DFT results

crystal; symmetry; functional; remark; ΔE_mix vs. Fm-3m Y₆SnSiC₂ and Fm-3m La₆SnSiC₂ [meV atom⁻¹]
La2Y4SnSiC2; I4/mmm; WC; doubtful: it includes the strain energy of another functional's geometry; 38.39